Calculated properties

crystal; system; theory; remark; gain ΔNs in sphere-integrated s-state occupation, referenced to the same atom in the defect-free system
InGaZnO₄ quenched into the amorphous state at 3 K ps⁻¹; "Zn atom (with a share of the trapped electrons; neighbours O at 1.93, 2.05 and 2.20 Å; nearest metal Ga at 2.39 Å; 4.01 Å from the defect) at interstitial H (charge -1; as a hydroxyl; nearest metals Ga at 2.4 Å, Zn at 2.5 Å, Zn at 2.6 Å, In at 2.7 Å and In at 2.8 Å)"; r²SCAN; "a learned potential made the glass; metals trap two of the electrons, and in HSE06 such forms are almost never as stable as charge +1; includes a lasting rearrangement of the glass"; 0.09
amorphous InGaO_x (In/Ga = 3/1); "In atom (with a share of the trapped electrons; neighbours O at 2.20, 2.22, 2.32 and 2.45 Å; nearest metal In at 3.05 Å; 3.1 Å from the defect) at interstitial H (charge -1; as a hydroxyl; nearest metals In at 2.6 Å, Ga at 2.6 Å, In at 2.8 Å, In at 2.8 Å and In at 3.1 Å)"; r²SCAN; "a learned potential made the glass; it may ionize in a larger cell; metals trap two of the electrons, and in HSE06 such forms are almost never as stable as charge +1; includes a lasting rearrangement of the glass"; 0.15
amorphous InGaZnO_x (In/Ga/Zn molar ratio 2/1/1); "In atom (with a share of the trapped electrons; neighbours O at 2.11, 2.17, 2.28, 2.40 and 2.44 Å; nearest metal Zn at 2.81 Å; 2.78 Å from the defect) at interstitial H (charge -1; as a hydroxyl; nearest metals Ga at 2.3 Å, Zn at 2.5 Å, In at 2.7 Å, In at 2.8 Å and Zn at 2.8 Å)"; r²SCAN; "a learned potential made the glass; it may ionize in a larger cell; metals trap two of the electrons, and in HSE06 such forms are almost never as stable as charge +1; includes a lasting rearrangement of the glass"; 0.09
amorphous InGaZnO_x (In/Ga/Zn molar ratio 1/3/6); "Zn atom (with a share of the trapped electrons; neighbours O at 1.89 and 1.97 Å; nearest metal Ga at 2.37 Å; 2.52 Å from the defect) at an O vacancy holding one H (charge -1; as H on metal; the missing O was bonded to 2 Ga and 1 Zn; nearest metals Ga at 1.8 Å, Zn at 2.0 Å, Ga at 2.4 Å, Zn at 2.5 Å and Zn at 3.1 Å)"; r²SCAN; "a learned potential made the glass; it may ionize in a larger cell; metals trap two of the electrons, and in HSE06 such forms are almost never as stable as charge +1"; 0.08